Q: What does rVV10 give for VSe2H [R3m, rhombohedral]?
A: The hole mass (harmonic mean over directions) is 3.112 m_e, the shear modulus (Hill average) is 27.41 GPa, the Young's modulus (Hill average) is 69.82 GPa, the elastic constant C11 is 169.7 GPa and the elastic constant C12 is 54.42 GPa.

Q: What does r²SCAN give for VBaAsO6 [P312, trigonal]?
A: The hole mass (harmonic mean over directions) is 2.061 m_e.

Task: estimate the r²SCAN+D3(BJ) result for ReWTaS6 [Cm, monoclinic].
Answer: hole mass (harmonic mean over directions) 0.750 m_e

Task: estimate the PBEsol result for Hg2Zn3S4Se [Cm].
Answer: hole mass (harmonic mean over directions) 0.207 m_e, shear modulus (Hill average) 24.75 GPa, Young's modulus (Hill average) 66.16 GPa, Poisson's ratio (Hill average) 0.337 and longitudinal speed of sound in a polycrystal 4.074 km/s